Calculated properties

Calculations on W3Si5C8 in Pm with r²SCAN (remark: doubtful: the cell's symmetry or starting geometry may have kept it from a lower structure) yield a mean density of states in a window of roughly ±0.4 eV centred on E_F of 0.332 states/eV per atom. With LDA, we obtain for Fe6CoPt2Ni in P4mm a magnetic moment of 1.95 μB per atom. Calculations on AgFeZr2F11 in C2/m with HSE06 (remark: doubtful) yield a calculated largest E_g near the Fermi energy of 3.743 eV. Calculations on Y2SnC in P6_3/mmc with r²SCAN yield a mean density of states in a window of roughly ±0.2 eV centred on E_F of 0.295 states/eV per atom. With HSE06, we obtain for MnGa2O4 in C2/m (remark: not the ground state) a formation energy per atom of -1.88 eV/atom. Calculations on a Pb3SeTe2(100) slab in Pmmn (8.9 Å thick) with HSE06 yield an electron affinity of 3.59 eV. Calculations on Tl2CS3 (thallous thiocarbonate) in C2/c with r²SCAN yield a formation energy per atom of -0.18 eV/atom. When Tl2CS3 (phase not stated) is measured, the formation enthalpy is -87.9 kJ/mol (298 K). With r²SCAN, we obtain for Mg3La4Zn in P4/mmm a lattice parameter along the a axis of 3.900 Å and a lattice parameter c of 15.89 Å.